First-principles data

Mg3S2O12Se [I4_1/amd, #141] / r2SCAN meta-GGA / calculated density 3.54 g/cm³ / signed distance to the hull of all other phases (positive above) 83 meV/atom / E_coh per atom 4.50 eV per atom
GaTlO2 [R32, #155] / r2SCAN meta-GGA / K0 73 GPa